First-principles data

When Pd2Cd5Au (space group Cmmm) is calculated with PET-MAD-S 1.6 (machine-learned potential) (remark: doubtful: the cell and its end members may not have kept one structure), the energy relative to the composition-weighted average of PdAu3 and PdCd3 in their I4/mmm forms is -61.55 meV per atom.
We ran TM on AuCd2Pd (space group Fmmm, No. 69) (remark: doubtful: the cell and its end members may not have kept one structure) and found that its energy relative to the composition-weighted average of PdAu3 and PdCd3 in their I4/mmm forms is -108.4 meV per atom.